Compound & Symmetry & Theory & Result \\
\hline
C15H18N4 & P-1 & r2SCAN+rVV10 & C–H nearest-neighbor distance 1.08 Å; first-neighbor distance r(N–N) 1.30 Å; C–N nearest-neighbor distance 1.33 Å; first-neighbor distance r(C–C) 1.36 Å \\
cesium hexafluoromanganate(IV) (Cs2MnF6) & No. 225 & r2SCAN+U & Mn–F nearest-neighbor distance 1.82 Å; Cs–F nearest-neighbor distance 3.19 Å \\
AgAs2O6 & No. 15 & r²SCAN & As–O nearest-neighbor distance 1.64 Å; Ag–O nearest-neighbor distance 2.12 Å \\
Sc3MgAl & No. 63 & r²SCAN & Sc–Al nearest-neighbor distance 2.99 Å; Sc–Mg nearest-neighbor distance 3.01 Å \\
MgRhAl3 & No. 62 & r²SCAN & Rh–Al nearest-neighbor distance 2.50 Å; Mg–Rh nearest-neighbor distance 2.76 Å \\
Na3Tl3MnBr8 & No. 166 & r2SCAN+U+rVV10 & Mn–Br nearest-neighbor distance 2.73 Å; Na–Br nearest-neighbor distance 2.93 Å; Tl–Br nearest-neighbor distance 3.28 Å \\
Rb3Tl3ZnCl8 & No. 166 & r2SCAN+rVV10 & Zn–Cl nearest-neighbor distance 2.51 Å; Tl–Cl nearest-neighbor distance 3.15 Å; Rb–Cl nearest-neighbor distance 3.18 Å \\
Nb2OTe4Cl10 & P-1 & r2SCAN+rVV10 & Nb–O nearest-neighbor distance 1.88 Å; Nb–Cl nearest-neighbor distance 2.33 Å; first-neighbor distance r(Te–Te) 2.70 Å \\
LaNi2Sb2 & No. 129 & r²SCAN & Ni–Sb nearest-neighbor distance 2.54 Å; La–Ni nearest-neighbor distance 3.28 Å \\
V3W & Fm-3m & r²SCAN & first-neighbor distance r(V–V) 2.63 Å; V–W nearest-neighbor distance 2.63 Å \\
RbBaCrO4 & No. 62 & r2SCAN+U & Cr–O nearest-neighbor distance 1.69 Å; Ba–O nearest-neighbor distance 2.72 Å; Rb–O nearest-neighbor distance 2.84 Å \\
La2IrCu2 & No. 12 & r²SCAN & first-neighbor distance r(Cu–Cu) 2.42 Å; Ir–Cu nearest-neighbor distance 2.56 Å; La–Ir nearest-neighbor distance 2.91 Å \\